## CuAl2 (I4/mcm), interstitial He, under 1 bar of He, if no compound forms
r²SCAN+rVV10 on rescaled r²SCAN geometries results
remark: not checked against measurements
base-10 logarithm of the solid solubility of helium at 100 °C in atoms per matrix atom: -37.9
base-10 logarithm of the solid solubility of helium at 400 °C in atoms per matrix atom: -23.9
base-10 logarithm of the solid solubility of helium at 800 °C in atoms per matrix atom: -17.3